Calculated properties

formula & space group & theory & result \\
\hline
LaAg2Sn2 & C2/m & r²SCAN & interband part of Im ε(ω) at a photon energy of 3 eV 14; interband part of Im ε(ω) at a photon energy of 5 eV 6.5 \\
tetragonal PtCo$_{4}$Sc$_{5}$ & P4/mmm & r²SCAN & absolute local spin moment on Co including SOC 1.22 μB; net spin moment with SOC 1.34 μB per formula unit \\